Calculated properties

Formula  Case  Method  Remark  Result
an O vacancy near the interface of nitrided SiO2 on the polar faces of 4H-SiC  5.6 Å into the amorphous SiO2 from interface 1, the Si face, (0001), of 4H-SiC against nitrided SiO2, total charge 0, reaction: Si-Si + H2O → Si-OH + H-Si  HSE06  one path at one site in one model; may include a change elsewhere in the stack; not checked against measurements  initial-state energy, E_IS, with the lone neutral site and H2O in the gas phase as the energy zero -0.03 eV; transition-state energy, E_TS, with the bare neutral site and H2O in the gas phase as the energy zero 1.03 eV; ΔE_FS vs. neutral site + H2O(g) -2.33 eV
O vacancy in the near-interface region of SiO2 on strained Si0.75Ge0.25(001) (matched to Si)  0.9 Å into the Si0.75Ge0.25 from interface 1, total charge 0, reaction: Si-Si + H2O → Si-OH + H-Si  r²SCAN  one path at one site in one model; the bonds that change differ from those named; the reactants have a lower arrangement; not checked against measurements  initial-state energy, E_IS, with the lone neutral site and H2O in the gas phase as the energy zero -0.10 eV